First-principles data

* Al/F co-substituted rutile TiO₂ (1 Ti-site Al and 1 O-site F per 8 f.u.), most energetically favorable configuration examined, (101) film epitaxially constrained to the IrO₂ lattice, symmetry P1, ideal rutile parent-cell axes: PBEsol on r2SCAN+rVV10 geometries (remark: not checked against measurements; for one orientation of the dopants) mean Z*aa(Al) 3.64 e, site-averaged b-axis Born effective charge of aluminum 3.54 e, mean Al Born charge Z* parallel to the c axis 3.85 e, mean Z*aa(Ti) 5.95 e, site-averaged b-axis Born effective charge of titanium 5.69 e, mean Ti Born charge Z* parallel to the c axis 6.90 e
* parallel bilayer of MgCl2 on H-MoTe2 midway between AbA BcA and AbA CaB stacking, anion positions in capital letters, lowest plane first, strained to remove the lattice mismatch: rev-vdW-DF2 (remark: not checked against measurements) ΔV (top vacuum − bottom vacuum) 163.3 mV
* (101) face of alpha-cristobalite SiO₂ carrying 4.9 hydroxyls per square nanometre as single silanols, C atom (in a molecule with no bond to the surface; bonded to 3 H and N; one of 6 alike) of intact adsorbed HfCp(NMe2)3, surface concentration Γ = 0.61 nm⁻²: HSE06 ΔSCF on r2SCAN+rVV10 geometries (remark: its lab check passed, but had no case like this) binding energy Eb of the carbon 1s level with respect to the vacuum level of the surface without adsorbates (calibrated to one measured line) 291.35 eV
* InGaZnO4 (R3m) with Sn on 25% of the In sites (3.1×10²¹ cm⁻³), crystal with Ga and Zn in separate layers, periodic array of neutral dopants, at the undoped r2SCAN lattice, no spin-orbit coupling: HSE06 on r2SCAN geometries (remark: this method missed its lab check) optical (conductivity) effective mass of electrons 0.608 mₑ, unscreened plasma frequency 2.64 eV
* monoclinic hafnium oxide (space group P2₁/c), Zr–vacancy defect pair (ZrHf–VO), oxygen site having 4 hafnium neighbours, mean distance 2.20 Å, excess of spin-up over spin-down worth 1 μB at charge +1 and 0 μB at charge 0, charge +1 relaxed to a metastable form: DD-r2SCAN (remark: such values missed their lab check) emission FWHM at 0 K for electron capture in charge state +1 0.49 eV
* clean surface of amorphous Al₂O₃, reaction AlCl3* + NH3(g) → AlCl3(NH3)* at a top Al atom (originally bonded to 3 O), in-plane supercell area: 1.11 nm2: RPBE//r2SCAN+rVV10 (remark: not checked against measurements; a state may be metastable; one patch of a glass that a learned potential made) ligand-uptake reaction energy -0.89 eV
* Si(100)(2×1) with two F atoms per dimer (one on each Si), etch step (*Si)2(*SiF)SiF + H2O(g) → (*Si)2SiF(OH) + *SiHF (H2O breaking the Si-Si dimer bond), lateral cell size: 1.18 nm²: r2SCAN+rVV10 Si-O distance at the transition state (a bond that the reaction forms) 1.83 Å, Si-H distance at the transition state (a bond that the reaction forms) 2.26 Å, scissile O–H bond length in the transition structure 1.01 Å, TS bond distance of the Si–Si bond cleaved in the reaction 3.22 Å, lower bound on the imaginary frequency of the transition state 220 cm⁻¹
* gaseous SiF3(NH2), name: aminotrifluorosilane: binary-encounter-Bethe (BEB) theory on Hartree-Fock orbitals with an ωB97M-V threshold (remark: not checked against measurements) total ionisation cross section σ_ion for 100 eV electrons 7.05 Å², total ionisation cross section σ_ion for 200 eV electrons 6.37 Å², total ionisation cross section σ_ion for 500 eV electrons 4.15 Å², total ionisation cross section σ_ion for 1000 eV electrons 2.63 Å²